{"compound": "RhCuAl4 (1 0 0) surface", "space_group": "I422, tetragonal", "system": "d_slab = 12.0 Å", "method": "PBEsol", "electronic DOS in a window of about ±0.2 eV centered on the Fermi energy [states/eV per atom]": 0.433}
{"compound": "ZnAl2 (10-10) surface", "space_group": "P-3m1, trigonal", "system": "d_slab = 7.3 Å", "method": "r2SCAN+D4", "electronic DOS in a window of about ±0.2 eV centered on the Fermi energy [states/eV per atom]": 0.392}
{"compound": "TiRuGe (0 0 1) surface", "space_group": "P4/nmm, tetragonal", "system": "d_slab = 6.1 Å", "method": "PBE", "remark": "doubtful", "electronic DOS in a window of about ±0.2 eV centered on the Fermi energy [states/eV per atom]": 0.245}
{"compound": "Mn2P", "space_group": "P-62m", "system": "(10-10) surface, 5.2 Å film", "method": "PBEsol", "electronic DOS in a window of about ±0.2 eV centered on the Fermi energy [states/eV per atom]": 0.817, "spin polarisation near the Fermi level [%]": -4.97, "highest spin magnetic moment among all atomic sites [μ_B]": 2.526}
{"compound": "Mn3Fe4", "space_group": "R-3m, rhombohedral", "method": "optB86b-vdW", "electronic DOS in a window of about ±0.2 eV centered on the Fermi energy [states/eV per atom]": 1.157, "spin polarisation near the Fermi level [%]": 40.83, "highest spin magnetic moment among all atomic sites [μ_B]": 1.955}
{"compound": "Pt2Sn3", "space_group": "P63/mmc, hexagonal", "method": "LDA", "electronic DOS in a window of about ±0.2 eV centered on the Fermi energy [states/eV per atom]": 0.341}
{"compound": "ZrTiTe4", "space_group": "P2/m", "method": "PBE+D3(BJ)", "remark": "doubtful", "electronic DOS in a window of about ±0.2 eV centered on the Fermi energy [states/eV per atom]": 0.347}
{"compound": "tetragonal LaC2", "space_group": "I4/mmm", "system": "(001) surface, 13.1 Å film", "method": "PBEsol", "electronic DOS in a window of about ±0.2 eV centered on the Fermi energy [states/eV per atom]": 0.335}
{"compound": "NbRu2Al (1 1 0) surface", "space_group": "P4/mmm, tetragonal", "system": "d_slab = 6.6 Å", "method": "PBE", "electronic DOS in a window of about ±0.2 eV centered on the Fermi energy [states/eV per atom]": 0.792}
{"compound": "RuNi", "space_group": "R-3m, rhombohedral", "method": "PBE", "electronic DOS in a window of about ±0.2 eV centered on the Fermi energy [states/eV per atom]": 1.424, "Fermi velocity averaged over the Fermi surface [10⁵ m/s]": 3.484}
{"compound": "MnFeNi", "space_group": "Pmmm", "system": "(110) surface, 6.0 Å film", "method": "r2SCAN", "electronic DOS in a window of about ±0.2 eV centered on the Fermi energy [states/eV per atom]": 0.895, "spin polarisation near the Fermi level [%]": -43.18, "highest spin magnetic moment among all atomic sites [μ_B]": 3.627}
{"compound": "PtNiSi2 (0 1 0) surface", "space_group": "Pmc21, orthorhombic", "system": "d_slab = 17.4 Å", "method": "LDA", "electronic DOS in a window of about ±0.2 eV centered on the Fermi energy [states/eV per atom]": 0.418}
{"compound": "Pd2TeS3 (0 0 1) surface", "space_group": "P21, monoclinic", "system": "d_slab = 18.6 Å", "method": "optB88-vdW", "remark": "doubtful: the cells may differ in a second way, such as a distortion that only some of them made, so their differences needn't come from the stated change", "electronic DOS in a window of about ±0.2 eV centered on the Fermi energy [states/eV per atom]": 0.368}
{"compound": "Cu3Zn (11-20) surface", "space_group": "R-3m, rhombohedral", "system": "d_slab = 5.1 Å", "method": "LDA", "electronic DOS in a window of about ±0.2 eV centered on the Fermi energy [states/eV per atom]": 0.384}
{"compound": "C49 HfSi2 (1 0 0) surface", "space_group": "Cmcm, orthorhombic", "system": "d_slab = 3.7 Å", "method": "PBEsol", "electronic DOS in a window of about ±0.2 eV centered on the Fermi energy [states/eV per atom]": 0.796}
{"compound": "MnP-type PdSi (0 0 1) surface", "system": "d_slab = 9.1 Å", "method": "PBEsol", "electronic DOS in a window of about ±0.2 eV centered on the Fermi energy [states/eV per atom]": 0.489}